DFT results

Calculations on electron-impact ion-pair formation from gas-phase CHFBr$_2$ giving CHBr$_2$⁺ and F⁻ with ωB97M-V//ωB97X-D3(BJ) (remark: not checked against measurements) yield a thermochemical threshold energy at 0 K of 9.34 eV.
With r2SCAN-D4//ωB97X-D3(BJ), we obtain for the gas-phase dissociative ionization e⁻ + ZnMe(iBu) → Zn(iBu)⁺ + CH3 + 2 e⁻ (remark: not checked against measurements) a thermochemical threshold energy at 0 K of 9.70 eV.
With ωB97M-V//ωB97X-D3(BJ), we obtain for dissociative electron ionisation of an isolated Ni(CO)$_4$ molecule into Ni(CO)$_3$⁺, neutral CO and 2 outgoing electrons (remark: not checked against measurements; unsure, as CCSD(T) disagrees; the double hybrid and the other functionals disagree) a thermochemical threshold energy at 0 K of 8.54 eV.
Calculations on the gas-phase dissociative ionization e⁻ + NbI5 → NbI4⁺ + I + 2 e⁻ with r2SCAN-D4//ωB97X-D3(BJ) (remark: not checked against measurements) yield a thermochemical threshold energy at 0 K of 8.45 eV.
With ωB97M-V//ωB97X-D3(BJ), we obtain for electron-impact ion-pair formation from gas-phase CFBrI giving CFI⁺ and Br⁻ (remark: not checked against measurements) a thermochemical threshold energy at 0 K of 8.06 eV.
Calculations on the gas-phase reaction e + Ir(NO) → Ir⁺ + NO + 2e with CCSD(T)//ωB97X-D3(BJ) (remark: not checked against measurements; a large triples correction; includes a large, rough spin-orbit shift; a ground state's spin is unsure) yield a thermochemical threshold energy at 0 K of 11.58 eV.
Calculations on the gas-phase dissociative ionization e⁻ + SeMe(SMe) → Se(SMe)⁺ + CH3 + 2 e⁻ with PBE0-D3(BJ)//ωB97X-D3(BJ) (remark: not checked against measurements) yield a thermochemical threshold energy at 0 K of 10.77 eV.
With PBE0-D3(BJ)//ωB97X-D3(BJ), we obtain for the gas-phase dissociative electron attachment e⁻ + Mo(iPr)F5 → MoF5⁻ + iPr (remark: not checked against measurements) a thermochemical threshold energy at 0 K of -2.18 eV.